Computed values

## clean ruthenium (0001) surface, reaction Ti(NMe2)4 → C8H23N4Ti* + H* (by C-H scission; Ti(NMe2)4 = tetrakis(dimethylamido)titanium) at a full inhibitor layer of acetic acid (bound by AcOH → C2H3O2* + ½ H2; 7.6 per nm²), less one molecule per cell,, slab cell with a surface area of 1.57 nm²
r2SCAN+rVV10 results
d_TS(C–H), reacting atoms: 1.82 Å
d_TS(H–Ru), reacting atoms: 1.85 Å
d_TS(C–Ru), reacting atoms: 3.33 Å